First-principles data

gaseous GaF2, name: gallium difluoride
functional: ωB97M-V//ωB97X-D3(BJ)
Ga 4s AO contribution to the ionized MO (vertical ionization): 54 %
F 2p AO contribution to the ionized MO (vertical ionization): 26 %
Ga 4p AO contribution to the ionized MO (vertical ionization): 14 %
fraction of the orbital vacated by vertical ionization not spanned by the occupied free-atom shells: 6 %
r_rms of the orbital vacated on vertical ionisation: 1.6 Å

gaseous GaMe(OEt), name: ethoxo(methyl)gallium
functional: ωB97M-V//ωB97X-D3(BJ)
Ga 4s AO contribution to the ionized MO (vertical ionization): 30 %
Ga 4p AO contribution to the ionized MO (vertical ionization): 28 %
C 2p AO contribution to the ionized MO (vertical ionization): 16 %
O 2p AO contribution to the ionized MO (vertical ionization): 12 %
fraction of the orbital vacated by vertical ionization not spanned by the occupied free-atom shells: 7 %
r_rms of the orbital vacated on vertical ionisation: 1.9 Å